SCAN+rVV10 run on AgCu5 (P4/mmm, No. 123) finished: DOS within ~0.2 eV of EF = 0.282 states/eV per atom
DFT-r2SCAN run on S2Sc3 (R-3m, No. 166), uniaxially strained by -1.2% along [0001] finished: DOS within ~0.2 eV of EF = 0.851 states/eV per atom, free-carrier plasma energy averaged over all directions = 2.266 eV, bare in-plane plasma frequency ωp,ab = 2.119 eV, intraband plasma energy for polarisation parallel to the c axis = 2.533 eV, orientation-averaged ρλ product = 23.35 10⁻¹⁶ Ω m², ab-plane ρ × λ = 24.92 10⁻¹⁶ Ω m²